Formula	Theory	Remark	Reaction threshold energy from thermochemistry at 0 K [eV]
gas-phase dissociative ionization e⁻ + AsHPh → AsPh + H⁺ + 2 e⁻	r2SCAN-D4//ωB97X-D3(BJ)	not checked against measurements	16.50